Computed values

Task: estimate the RPBE result for a regular Zn-O bond near the interface of amorphous HfO2 on amorphous InGaZnO4 (0.4 Å into the amorphous HfO2 from interface 1, total charge 0, reaction: Zn-O + H2 → Zn-H + H-O) (remark: one path at one site in one model; the products have a lower arrangement; not checked against measurements).
Answer: energy of the final state with respect to the neutral site plus free H2 2.21 eV

Task: estimate the DFT-HSE06 result for near-interface oxygen vacancy in a-HfO2/a-In2O3 (5.4 Å into the amorphous HfO2 from interface 1, total charge 0, reaction: the O vacancy + H2 → 2 H on its cations) (remark: one path at one site in one model; may include a change elsewhere in the stack; not checked against measurements).
Answer: energy of the final state with respect to the neutral site plus free H2 -1.26 eV

Q: What does DFT-r2SCAN give for an O vacancy near the interface of orthorhombic HfO2(100) on amorphous SiO2 (0.7 Å into the orthorhombic HfO2 from interface 1, total charge 0, reaction: among the atoms of the O vacancy + H2, a step that breaks O-Si and forms Hf-O and Hf-H) (remark: one path at one site in one model; not checked against measurements)?
A: The energy of the final state with respect to the neutral site plus free H2 is -1.43 eV.

Task: estimate the HISS result for an O vacancy near the interface of amorphous Al2O3 on amorphous In3GaZn2O8 (6.6 Å into the amorphous In3GaZn2O8 from interface 2, total charge 0, reaction: the O vacancy + H2 → 2 H on its cations) (remark: one path at one site in one model; the H2 is bound to the site; an end point may not be fully relaxed; may include a change elsewhere in the stack; not checked against measurements).
Answer: energy of the final state with respect to the neutral site plus free H2 1.33 eV

Task: estimate the r2SCAN+rVV10 result for an O vacancy near the interface of orthorhombic Hf0.5Zr0.5O2(100) on amorphous SiO2 (1.8 Å into the amorphous SiO2 from interface 1, total charge 0, reaction: Si-Si + H2 → Si-H + H-Si) (remark: one path at one site in one model; the products have a lower arrangement; not checked against measurements).
Answer: energy of the final state with respect to the neutral site plus free H2 0.39 eV

Q: What does RPBE give for an O vacancy near the interface of amorphous Al2O3 on β-Ga2O3(-201) (3.3 Å into the β-Ga2O3 from interface 1, total charge 0, reaction: the O vacancy + H2 → 2 H on its cations) (remark: one path at one site in one model; not checked against measurements)?
A: The energy of the final state with respect to the neutral site plus free H2 is 1.39 eV.

Task: estimate the DFT-HSE06 result for vacant O site near the boundary between non-crystalline SiO2 and non-crystalline InGaZnO4 (model 2) (6.4 Å into the amorphous InGaZnO4 from interface 2, total charge 0, reaction: the O vacancy + H2 → 2 H on its cations) (remark: one path at one site in one model; an end point may not be fully relaxed; not checked against measurements).
Answer: energy of the final state with respect to the neutral site plus free H2 0.51 eV

Q: What does RPBE give for near-interface oxygen vacancy in a-HfO2/a-Al2O3 (0.1 Å into the amorphous Al2O3 from interface 1, total charge 0, reaction: the O vacancy + H2 → 2 H on its cations) (remark: one path at one site in one model; may include a change elsewhere in the stack; not checked against measurements)?
A: The energy of the final state with respect to the neutral site plus free H2 is -1.11 eV.

Q: What does DFT-r2SCAN give for an O vacancy near the interface of amorphous Al2O3 on amorphous InGa3Zn2O8 (1.2 Å into the amorphous Al2O3 from interface 1, total charge 0, reaction: the O vacancy + H2 → 2 H on its cations) (remark: one path at one site in one model; the products have a lower arrangement; not checked against measurements)?
A: The energy of the final state with respect to the neutral site plus free H2 is 0.38 eV.

Task: estimate the r2SCAN+rVV10 result for a regular Hf-O bond near the interface of HfO2 on Si(001) (1.7 Å into the amorphous HfO2 from interface 1, the upper (001) face of Si against HfO2, total charge 0, reaction: among the atoms of Hf-O + H2, a step that breaks Si-O and H-H and forms Si-H, O-Hf and O-H) (remark: one path at one site in one model; an end point may not be fully relaxed; not checked against measurements).
Answer: energy of the final state with respect to the neutral site plus free H2 1.54 eV